{"compound": "Hf2Ni2Pd", "space_group": "I4/mmm", "system": "slab: large", "method": "r2SCAN", "remark": "+3.10 eV on another face", "E_ads(H) − E_ads(S) (r2SCAN) [eV]": 2.26}